First-principles data

DFT (PBEsol) run on Nb-V-Sn compound Nb14VSn (space group P4/mmm, no. 123), neutral Nb monovacancy (site 2 of 5), 32 atoms per supercell, pure elements as reference finished: energy of formation = 2.36 eV